Calculated properties

transition-state theory with Eckart tunneling on r2SCAN-D4//ωB97X-D3(BJ) predicts that the bimolecular gas-phase insertion step SiH2 + MoO2Br2 → MoO2(SiH2Br)Br (remark: the same calculation in ωB97M-V missed its lab check on rates; in ωB97M-V at 300 °C it's limited by collisions, so only an upper bound; overstated, as the saddle lies below the reactants; may be far slower at low pressure) has a log10 of the rate constant in cm³ molecule⁻¹ s⁻¹ (100 °C, high-pressure limit) of -9.4, a log10 of the rate constant in cm³ molecule⁻¹ s⁻¹ (200 °C, high-pressure limit) of -9.3, a log10 of the rate constant in cm³ molecule⁻¹ s⁻¹ (300 °C, high-pressure limit) of -9.3 and a log10 of the rate constant in cm³ molecule⁻¹ s⁻¹ (400 °C, high-pressure limit) of -9.2. transition-state theory with Eckart tunneling on PW6B95-D3(BJ)//ωB97X-D3(BJ) gives the gas-phase oxidative insertion of Rh(cod)(acac) into H2 to form RhH2(cod)(acac) (acac: acetylacetonate, cod: 1,5-cyclooctadiene) (remark: the same calculation in ωB97M-V missed its lab check on rates; may be far slower at low pressure) a log10 of the rate constant in cm³ molecule⁻¹ s⁻¹ (100 °C, high-pressure limit) of -25.0, a log10 of the rate constant in cm³ molecule⁻¹ s⁻¹ (200 °C, high-pressure limit) of -22.3, a log10 of the rate constant in cm³ molecule⁻¹ s⁻¹ (300 °C, high-pressure limit) of -20.4 and a log10 of the rate constant in cm³ molecule⁻¹ s⁻¹ (400 °C, high-pressure limit) of -19.1. transition-state theory with Eckart tunneling on PW6B95-D3(BJ)//ωB97X-D3(BJ) predicts that ScBr3 + SiH2Cl2 → ScBr2Cl + SiH2BrCl (gas-phase ligand exchange) (remark: not checked against measurements) has a log10 of the rate constant in cm³ molecule⁻¹ s⁻¹ (100 °C, high-pressure limit) of -16.1, a log10 of the rate constant in cm³ molecule⁻¹ s⁻¹ (200 °C, high-pressure limit) of -15.8, a log10 of the rate constant in cm³ molecule⁻¹ s⁻¹ (300 °C, high-pressure limit) of -15.6 and a log10 of the rate constant in cm³ molecule⁻¹ s⁻¹ (400 °C, high-pressure limit) of -15.4. transition-state theory with Eckart tunneling on PBE0-D3(BJ)//ωB97X-D3(BJ) predicts that the gas-phase insertion NbH3Cp2 + SiH2 → NbH2(SiH3)Cp2 (remark: the same calculation in ωB97M-V missed its lab check on rates; in ωB97M-V at 300 °C it's limited by collisions, so only an upper bound; overstated, as the saddle lies below the reactants; may be far slower at low pressure) has a log10 of the rate constant in cm³ molecule⁻¹ s⁻¹ (100 °C, high-pressure limit) of -9.4, a log10 of the rate constant in cm³ molecule⁻¹ s⁻¹ (200 °C, high-pressure limit) of -9.3, a log10 of the rate constant in cm³ molecule⁻¹ s⁻¹ (300 °C, high-pressure limit) of -9.3 and a log10 of the rate constant in cm³ molecule⁻¹ s⁻¹ (400 °C, high-pressure limit) of -9.2.